Relaxed structures from a DFT study of N(CH3)2 adsorbed on Al-terminated D023-ZrAl3(110)

They can include metastable forms and reference structures, such as a clean host or a free molecule. Learned potentials proposed many of the starting structures, and made any amorphous part.

A slab (Al66C2H6NZr18), relaxed in rev-vdW-DF2 with the first 48 atoms held:
93
Lattice="12.1265 0 0 -0.2084 12.1247 0 0 0 25" pbc="T T F"
Al 6.063 0 6
Al 0.993 1.01 6
Al 8.05 2.021 6
Al 2.979 3.031 6
Al 10.036 4.042 6
Al 4.966 5.052 6
Al -0.104 6.062 6
Al 6.952 7.073 6
Al 1.882 8.083 6
Al 8.938 9.094 6
Al 3.869 10.104 6
Al 10.925 11.114 6
Al 3.529 0.505 7.417
Zr 10.662 1.439 7.417
Zr 5.437 2.602 7.417
Al 0.444 3.537 7.417
Al 7.502 4.546 7.417
Zr 2.508 5.481 7.417
Zr 9.41 6.644 7.417
Al 4.416 7.579 7.417
Al 11.474 8.588 7.417
Zr 6.481 9.523 7.417
Zr 1.256 10.685 7.417
Al 8.389 11.62 7.417
Al 6.063 0 8.834
Al 0.993 1.01 8.834
Al 8.05 2.021 8.834
Al 2.979 3.031 8.834
Al 10.036 4.042 8.834
Al 4.966 5.052 8.834
Al -0.104 6.062 8.834
Al 6.952 7.073 8.834
Al 1.882 8.083 8.834
Al 8.938 9.094 8.834
Al 3.869 10.104 8.834
Al 10.925 11.114 8.834
Zr 3.451 0.581 10.25
Al 10.584 1.516 10.25
Al 5.515 2.525 10.25
Zr 0.522 3.46 10.25
Zr 7.423 4.623 10.25
Al 2.43 5.558 10.25
Al 9.488 6.567 10.25
Zr 4.495 7.502 10.25
Zr 11.396 8.665 10.25
Al 6.403 9.599 10.25
Al 1.334 10.608 10.25
Zr 8.467 11.543 10.25
Al 6.06 0.001 11.588
Al 8.05 2.021 11.584
Al 10.039 4.041 11.588
Al -0.103 6.059 11.588
Al 1.882 8.084 11.584
Al 3.868 10.107 11.588
Al 1.009 1.026 11.713
Al 2.964 3.015 11.712
Al 4.976 5.062 11.731
Al 6.939 7.059 11.723
Al 8.952 9.107 11.723
Al 10.916 11.105 11.731
Zr 10.66 1.451 13.053
Zr 5.44 2.591 13.053
Zr 2.498 5.484 13.053
Zr 9.421 6.633 13.055
Zr 6.47 9.534 13.055
Zr 1.267 10.683 13.053
Al 3.476 0.557 13.281
Al 0.498 3.485 13.281
Al 7.437 4.606 13.419
Al 4.478 7.515 13.419
Al 11.414 8.652 13.419
Al 8.454 11.56 13.419
Al 6.067 0.003 14.241
Al 8.05 2.021 14.228
Al 10.034 4.039 14.241
Al -0.101 6.066 14.241
Al 1.882 8.084 14.228
Al 3.866 10.101 14.241
Al 6.941 7.062 14.537
Al 8.95 9.105 14.537
Al 0.967 0.984 14.591
Al 3.009 3.061 14.589
Al 4.973 5.059 14.561
Al 10.919 11.108 14.561
N 1.989 2.023 15.982
H 3.495 0.538 16.239
H 0.478 3.505 16.238
C 2.848 1.181 16.851
C 1.131 2.868 16.851
H 2.227 0.539 17.499
H 3.485 1.815 17.493
H 0.497 2.236 17.497
H 1.753 3.514 17.494

A slab (Al66C2H6NZr18), relaxed in rev-vdW-DF2 with the first 48 atoms held:
93
Lattice="12.1265 0 0 -0.2084 12.1247 0 0 0 25" pbc="T T F"
Al 6.063 0 6
Al 0.993 1.01 6
Al 8.05 2.021 6
Al 2.979 3.031 6
Al 10.036 4.042 6
Al 4.966 5.052 6
Al -0.104 6.062 6
Al 6.952 7.073 6
Al 1.882 8.083 6
Al 8.938 9.094 6
Al 3.869 10.104 6
Al 10.925 11.114 6
Al 3.529 0.505 7.417
Zr 10.662 1.439 7.417
Zr 5.437 2.602 7.417
Al 0.444 3.537 7.417
Al 7.502 4.546 7.417
Zr 2.508 5.481 7.417
Zr 9.41 6.644 7.417
Al 4.416 7.579 7.417
Al 11.474 8.588 7.417
Zr 6.481 9.523 7.417
Zr 1.256 10.685 7.417
Al 8.389 11.62 7.417
Al 6.063 0 8.834
Al 0.993 1.01 8.834
Al 8.05 2.021 8.834
Al 2.979 3.031 8.834
Al 10.036 4.042 8.834
Al 4.966 5.052 8.834
Al -0.104 6.062 8.834
Al 6.952 7.073 8.834
Al 1.882 8.083 8.834
Al 8.938 9.094 8.834
Al 3.869 10.104 8.834
Al 10.925 11.114 8.834
Zr 3.451 0.581 10.25
Al 10.584 1.516 10.25
Al 5.515 2.525 10.25
Zr 0.522 3.46 10.25
Zr 7.423 4.623 10.25
Al 2.43 5.558 10.25
Al 9.488 6.567 10.25
Zr 4.495 7.502 10.25
Zr 11.396 8.665 10.25
Al 6.403 9.599 10.25
Al 1.334 10.608 10.25
Zr 8.467 11.543 10.25
Al 6.063 0.006 11.598
Al 8.059 2.04 11.635
Al 10.016 4.032 11.634
Al 12.016 6.062 11.598
Al 1.883 8.079 11.586
Al 3.873 10.104 11.586
Al 1.01 1.017 11.707
Al 2.966 3.02 11.713
Al 4.972 5.064 11.712
Al 6.94 7.067 11.712
Al 8.95 9.108 11.713
Al 10.918 11.098 11.707
Zr 10.68 1.423 13
Zr 5.439 2.598 13.045
Zr 9.414 6.643 13.045
Zr 1.272 10.67 13.043
Zr 2.497 5.482 13.054
Zr 6.48 9.535 13.054
Al 7.449 4.599 13.257
Al 3.474 0.56 13.407
Al 0.476 3.473 13.449
Al 4.478 7.518 13.409
Al 11.418 8.642 13.408
Al 8.454 11.59 13.449
Al 1.88 8.077 14.239
Al 3.875 10.107 14.239
Al 6.062 0.011 14.257
Al 12.011 6.064 14.256
Al 8.024 2.055 14.381
Al 10.002 4.067 14.379
Al 1.008 1.008 14.516
Al 2.971 3.017 14.532
Al 4.997 5.061 14.53
Al 6.945 7.043 14.53
Al 8.953 9.103 14.532
Al 10.927 11.1 14.516
N 9.004 3.072 15.848
H 10.509 1.588 16.113
H 7.494 4.552 16.125
C 9.86 2.233 16.721
C 8.155 3.911 16.726
H 9.239 1.594 17.372
H 10.498 2.868 17.361
H 7.528 3.276 17.377
H 8.782 4.558 17.364
